compound & functional & formation energy [eV per atom] \\
\hline
L21 ScPd2Al & PET-MAD-S 1.6 (machine-learned potential) & -0.98 \\